## Ag3Cu2NiSn2 in Pm
PET-OMat-S (machine-learned potential) results
average volume per atom: 16.8 Å³/atom